Calculated properties

| formula | symmetry | functional | result |
|---|---|---|---|
| MoRu4Ga3 | I4/mmm | DFT (r2SCAN) | bulk modulus 249 GPa |
| Y3Ni2Ga7 | Cmmm | DFT (r2SCAN) | formation energy -0.7 eV/atom |